a regular O atom near the interface of amorphous Al2O3 on amorphous InGaZnO4, 0.2 Å into the amorphous InGaZnO4 from interface 1, total charge +1, reaction: O-H → H on another O, sought towards the channel's middle by HSE06 + transition-state theory with a kT/h prefactor (remark: one path at one site in one model; not checked against measurements) -> zero-point-corrected log10 of the reverse reaction rate in s⁻¹ at 125 °C 10.4, zero-point-corrected log10 of the reverse reaction rate in s⁻¹ at 400 °C 11.7